We ran DFT (r2SCAN) on the neutral Se self-interstitial (Se_i) in K3BiAs6Se12 [P-3, trigonal] (44-atom supercell, elemental reference states) and found that its defect formation energy is 0.7 eV. We ran DFT (r2SCAN) on the (110) face of V2MoAu [P4/mmm, tetragonal] (8.8 Å slab) and found that its surface energy is 2.1 J/m². We ran DFT-PBEsol on HfW3N2 [P4mm, tetragonal] and found that its density of states within about 0.4 eV of the Fermi level is 0.321 states/eV per atom. We ran DFT-PBEsol on a slab model of the (100) surface of CaSn4Se6 (thickness t ≈ 9 Å (ordered-cell indices)) and found that its density of states within about 0.2 eV of the Fermi level is 0.426 states/eV per atom.